Simulation summary

At the rev-vdW-DF2 level, orthorhombic C3 Ge1 Sn4 (Pmm2) shows a formation enthalpy of 0.84 eV per atom.
At the MS2 level, hexagonal ordered Si0.5Ge0.5 (P6_3/mmc) (remark: doubtful: it includes the strain energy of another functional's geometry) shows a formation enthalpy of 0.46 eV per atom.
At the GGA-PBEsol level, hexagonal Cd1 Nd1 Pd1 (P-62m) shows a formation enthalpy of -0.63 eV per atom.
At the DFT-LDA level, monoclinic Hf1 Pt1 Te4 (P2/m) (remark: doubtful: it includes the strain energy of another functional's geometry) shows a formation enthalpy of -0.46 eV per atom.